At the LDA level, Cu₂CoPtAl₄ in Cmmm, no. 65 shows a N(E) within ~0.2 eV of E_F of 0.412 states/eV per atom, a spin polarization ratio near the Fermi energy of -9.68 % and a maximum local spin moment of 0.199 Bohr magnetons.
At the PBEsol level, Ge in Ia-3, no. 206 shows a N(E) within ~0.2 eV of E_F of 0.220 states/eV per atom.
According to LDA, Ni in Im-3m has a N(E) within ~0.2 eV of E_F of 1.873 states/eV per atom and a mean Fermi velocity ⟨v_F⟩ of 2.839 10⁵ m/s.
At the LDA level, WCrSi₄ in Cmmm, no. 65 (-1.6% biaxial strain in the (001) plane) shows a N(E) within ~0.2 eV of E_F of 0.108 states/eV per atom and a mean in-plane stress σ_∥ (positive = tensile) of -10.04 GPa.
According to vdW-DF-cx, PtTe in R-3m, no. 166 (+1% biaxial strain in the (0001) plane) has a N(E) within ~0.2 eV of E_F of 0.521 states/eV per atom, a mean Fermi velocity ⟨v_F⟩ of 7.373 10⁵ m/s, an energy difference ΔE with respect to the unstrained lattice of 2.696 meV/atom and a mean in-plane stress σ_∥ (positive = tensile) of 1.546 GPa.
At the r2SCAN level, LuRu₃C in Pm-3m, no. 221 (-2.4% biaxial strain in the (110) plane) shows a N(E) within ~0.2 eV of E_F of 0.563 states/eV per atom, an energy difference ΔE with respect to the unstrained lattice of 25.12 meV/atom and a mean in-plane stress σ_∥ (positive = tensile) of -12.44 GPa.
According to r2SCAN, beta-NiZn in Pm-3m, no. 221 has a N(E) within ~0.2 eV of E_F of 0.571 states/eV per atom and a mean Fermi velocity ⟨v_F⟩ of 4.802 10⁵ m/s.
According to AM05, Pb3Si5 in Amm2 (+3.6% shear strain between [001] and [010]) has a N(E) within ~0.2 eV of E_F of 0.287 states/eV per atom, an energy difference ΔE with respect to the unstrained lattice of 2.192 meV/atom and a shear stress of 0.736 GPa.
According to r2SCAN, PbAl₂SnO₆ in P4/mmm, no. 123 has a N(E) within ~0.2 eV of E_F of 0.117 states/eV per atom.
At the PBEsol level, TaNbS₂F₄ in P4/mmm, no. 123 (-3% uniaxial strain along [100], other dimensions held) shows a N(E) within ~0.2 eV of E_F of 0.406 states/eV per atom, an energy difference ΔE with respect to the unstrained lattice of 16.91 meV/atom and a uniaxial normal stress (compression negative) of -9.598 GPa.
At the PBEsol level, Re₃V₃Pt₂ in P-6m2, no. 187 (on the lattice of Re3Mn3Pt2) shows a N(E) within ~0.2 eV of E_F of 1.100 states/eV per atom.
According to PBE, CaTaNb₂O₆ in Cm, no. 8 (on the lattice of BaTaNb2O6) has a N(E) within ~0.2 eV of E_F of 0.237 states/eV per atom.
According to RPBE, In₂CN in R-3m, no. 166 has a N(E) within ~0.2 eV of E_F of 0.450 states/eV per atom and a mean Fermi velocity ⟨v_F⟩ of 4.810 10⁵ m/s.
At the rSCAN level, Sc3LaN in Pm-3m shows a N(E) within ~0.2 eV of E_F of 1.355 states/eV per atom.
According to r2SCAN, ZrN in P63/mmc has a N(E) within ~0.2 eV of E_F of 0.326 states/eV per atom.
At the r²SCAN+rVV10 level, gamma-CuTi-type ZrAg shows a N(E) within ~0.2 eV of E_F of 0.540 states/eV per atom and a mean Fermi velocity ⟨v_F⟩ of 5.032 10⁵ m/s.
At the MS2 level, WSiC₂ in R3m, no. 160 shows a N(E) within ~0.2 eV of E_F of 0.386 states/eV per atom and a mean Fermi velocity ⟨v_F⟩ of 3.437 10⁵ m/s.
According to revTPSS, Pd2GeBi in Cm (at 7.5 GPa) has a N(E) within ~0.2 eV of E_F of 0.324 states/eV per atom.
At the LDA level, ZrTaNb₂N₄ in P3m1, no. 156 (+2.4% biaxial strain in the (0001) plane, other dimensions held) shows a N(E) within ~0.2 eV of E_F of 0.251 states/eV per atom, an energy difference ΔE with respect to the unstrained lattice of 29.41 meV/atom and a mean in-plane stress σ_∥ (positive = tensile) of 17.80 GPa.
According to PBE, TiNaTeSe in R3m, no. 160 (at 8 GPa) has a N(E) within ~0.2 eV of E_F of 0.621 states/eV per atom and a mean Fermi velocity ⟨v_F⟩ of 3.224 10⁵ m/s.
According to rev-vdW-DF2, TaNbN₂ in P-6m2, no. 187 (+1.5% biaxial strain in the (0001) plane) has a N(E) within ~0.2 eV of E_F of 0.200 states/eV per atom and a mean Fermi velocity ⟨v_F⟩ of 4.766 10⁵ m/s.
At the PBEsol level, Ni₇Pd in Fm-3m, no. 225 shows a N(E) within ~0.2 eV of E_F of 1.623 states/eV per atom, a spin polarization ratio near the Fermi energy of -79.51 % and a maximum local spin moment of 0.707 Bohr magnetons.
At the PBE level, Na2CdPb in F-43m shows a N(E) within ~0.2 eV of E_F of 0.220 states/eV per atom, a mean Fermi velocity ⟨v_F⟩ of 6.876 10⁵ m/s, a G_VRH of 9.72 GPa, a Young's modulus (Voigt–Reuss–Hill average) of 25.64 GPa, an elastic stiffness constant C11 of 28.76 GPa and an elastic stiffness constant C12 of 20.85 GPa.
At the r2SCAN level, Ag₃In₄Bi in Pm, no. 6 shows a N(E) within ~0.2 eV of E_F of 0.342 states/eV per atom.